Calculated properties

crystal  symmetry  functional  remark  formation energy [eV/atom]
TiNb2CN2  Amm2  rMS-RPBEl  doubtful: it includes the strain energy of another functional's geometry  -0.79
MgYCu₂  P6₃/mmc  PBEsol  -  -0.20
W₂CoIr₃  R3̄m  SevenNet-0 (machine-learned potential)  not the ground state  -0.07
MgOF  C2/m  SevenNet-0 (machine-learned potential)  -  -2.49